Computed values

Q: What does r2SCAN+rVV10 give for a-Hf21Si15.2Al2.7O30.6N30.6 (remark: a learned potential made the glass)?
A: The electronic dielectric constant is 4.76 and the static dielectric constant is 16.6.

Task: estimate the r2SCAN+rVV10 result for amorphous Al40Zn34In26 oxide (remark: a learned potential made the glass).
Answer: Cahill-Pohl minimum thermal conductivity at 300 K 1.1 W/(m K), Cahill-Pohl minimum thermal conductivity at high temperature 1.2 W/(m K), longitudinal speed of sound 5.70 km/s and transverse speed of sound 2.94 km/s